DFT results

Cs2 S2 Se3 (space group P2₁2₁2₁, orthorhombic) by r2SCAN+rVV10 => density 4.01 g/cc, formation energy ΔEcp relative to the most competing phases 39 meV per atom, E_coh 2.98 eV atom⁻¹
Lu1 Te4 Y3 (space group Pm-3m, cubic) by r2SCAN => mean atomic volume 28.8 Å³/atom